a dielectric-dependent hybrid+SOC gives the junction between BaHf0.75Ti0.25O3 and strontium stannate, pseudomorphic on BaHf0.75Ti0.25O3(001) a hole barrier from the first layer into the second of 0.379 eV, a computed first layer's gap of 4.409 eV and a computed second layer's gap of 3.925 eV.